Simulation summary

compound	space group	system	expt.	method	remark	result
Ni₅IrCoMn₂	Cm	-	-	DFT (r2SCAN)	doubtful: two programs disagree under PBEsol	k (589 nm) 4.107
MgCu2-type Fe₂Yb	-	neutral H at an interstitial site, in the ytterbium-rich limit, using a cell of 24 atoms	-	hybrid DFT (HSE06)	doubtful: it includes the strain energy of another functional's geometry	energy of formation -0.3 eV
ordered Cd₀.₄Hg₀.₄Zn₀.₂Te	I4̄m2	-	-	DFT (PBEsol)	-	GH 15.39 GPa; VRH Young's modulus 41.27 GPa; elastic stiffness coefficient c11 67.39 GPa; elastic stiffness coefficient c12 24.70 GPa; elastic stiffness coefficient c13 36.97 GPa; elastic stiffness coefficient c33 55.73 GPa
InPO₄	I4₁/amd	In-site Cd, 1 out of 6	-	DFT (PBEsol)	doubtful: the moment doesn't fit the electron count, so bands are partly filled on this k-mesh	total spin moment ms of the cell 0.586 Bohr magnetons; largest single-site spin moment (m_max) 0.053 Bohr magnetons
RhTeBr	P3m1	sheet, 1 layer	-	rVV10	-	theoretical minimum vertical band gap 1.475 eV
MoRu6	-	(001) film, about 12 Å thick ({210} on the underlying cubic axes), with Fe for the outermost Ru	-	DFT-LDA	-	DOS within ~0.2 eV of EF 1.165 states/eV per atom; spin polarization around the Fermi energy -11.85 %; largest single-site spin moment (m_max) 2.279 Bohr magnetons
BaAuZnIn	R3m	neutral In vacancy, 32-atom cell, from the pure elements	-	DFT (PBEsol)	-	energy of formation 0.9 eV
Co₃Al₂NiPt₄	Amm2	-	-	DFT (r2SCAN)	-	volume 13 Å³/atom
In4Ga3As7	Cm	Pb substituting for In (site 3 of 4), 1 in 12	-	r²SCAN+rVV10	doubtful: it includes the strain energy of another functional's geometry	ΔE_sub 1.3 eV
AuMn₄C₂As	P6̄m2	(112̄0) face, 4.4 Å thick	-	DFT (r2SCAN)	-	mean distance to the closest neighbouring atom 2.094 angstrom; separation of the film's two opposite outermost atomic planes 3.976 angstrom; minimum interatomic distance 1.908 angstrom
TiSnS4	P21/c	(001) surface, 6.1 Å film	-	DFT (PBEsol)	doubtful: the cells may differ in a second way, such as a distortion that only some of them made, so their differences needn't come from the stated change	theoretical minimum vertical band gap 0.965 eV
K₂Po	Fm3̄m	neutral Po-site vacancy, in the polonium-rich limit, using a cell of 24 atoms	-	DFT (r2SCAN)	-	energy of formation 3.8 eV
Y2RuNi	Fm-3m	(110) surface, 4.7 Å film	-	hybrid DFT (HSE06)	-	E_vac − EF 3.0 eV
AgPt₇	Fm3̄m	-	-	hybrid DFT (HSE06)	-	DOS within ~0.4 eV of EF 0.917 states/eV per atom
ordered Ta₀.₁₂₅Nb₀.₈₇₅P	Cmm2	P-site O (site 3 of 5), with 12.5% oxygen	-	DFT (r2SCAN)	-	lattice parameter a 6.564 angstrom; b 6.641 angstrom; c lattice constant 11.31 angstrom; ⟨dNN⟩ (dopant site, 6-fold coordination) 2.466 angstrom; ΔV/V (per-atom volumes) -3.278 %
Al₃Ni₂CoZr₃	-	thin film exposing the (101̄0) face, thickness t ≈ 12 Å (ordered-cell indices)	-	DFT (PBEsol)	-	DOS within ~0.2 eV of EF 0.822 states/eV per atom
SnCu₃	-	thin film exposing the (111) face, ~9 Å thick, outermost Sn replaced by In	-	DFT (PBEsol)	-	DOS within ~0.2 eV of EF 0.384 states/eV per atom
CuAu I	-	Cu-site Co, 1 out of 16	-	DFT (PBEsol)	doubtful	ΔE_sub 1.0 eV
Na3BrI2	I4/mmm	(110) surface, 9.4 Å film	-	r²SCAN-L	-	theoretical Eg 4.4 eV
Ga₂Ni₂Ba	I4/mmm	(100) face, 10.4 Å thick	-	MS0	-	E_vac − EF 3.2 eV
RbTlAu2I4	I222	-	-	PET-MAD-S 1.6 (machine-learned potential)	-	GH 4.02 GPa; VRH Young's modulus 10.77 GPa; Poisson's ratio νH in the Hill approximation 0.338; polycrystalline longitudinal sound velocity 1.630 km s⁻¹; transverse elastic wave velocity in the polycrystal 0.807 km s⁻¹; elastic Debye temperature θD 78.83 K
ordered Ba₀.₇₅Ca₀.₂₅S	Cmmm	-	-	PET-OMat-S (machine-learned potential)	-	elastic Debye temperature θD 272.1 K
cubic K₂GeF₆	-	(110) face, 11.6 Å thick	-	r²SCAN+rVV10	-	ionization potential (IP) 9.1 eV
ordered GaTe₀.₅Se₀.₅	C2/m	2D form, 3 monolayers	-	r²SCAN+D3(BJ)	-	cleaving energy 0.3 J/m^2
Y₅SiSe₄	I4/m	(100) face, 9.0 Å thick	-	DFT-LDA	-	E_vac − EF 2.7 eV
AlMo₅Nb₆	Immm	(001) face, 13.6 Å thick	-	DFT (PBEsol)	-	E_vac − EF 4.8 eV
PdRb₂H₂	I4/mmm	(001) face, 6.3 Å thick	-	HISS	-	ionization potential (IP) 2.3 eV
SnGeSb₃O₁₀	C2	-	-	SevenNet-l3i5 (machine-learned potential)	-	elastic Debye temperature θD 317.8 K
FeLiCs₂Cl₆	-	thin film exposing the (110) face, roughly 14 angstroms thick	-	DFT (PBEsol)	not the ground state	lattice parameter a 7.071 angstrom; b 10.00 angstrom; mean distance to the closest neighbouring atom 2.581 angstrom; thickness d from the bottommost to the topmost atom 13.93 angstrom
Cu2GeTe3	Cc	Ga substituting for Ge, 1 in 6	-	PET-OMat-S (machine-learned potential)	-	ΔE_sub -0.8 eV
Zn2TiO4	Imma	-	Zn2TiO4 (cubic inverse spinel, Fd-3m): optical gap 3.44 eV (direct Tauc plot, phase assigned within multiphase powder, diffuse reflectance Tauc plot)	hybrid DFT (HSE06)	-	theoretical maximum gap around the Fermi energy 3.128 eV; theoretical E_LUMO − E_HOMO 3.128 eV
Mg9LaY2	C2/m	neutral Mg vacancy (site 2 of 3), 36-atom cell, from the pure elements	-	hybrid DFT (HSE06)	doubtful: it includes the strain energy of another functional's geometry	energy of formation 0.9 eV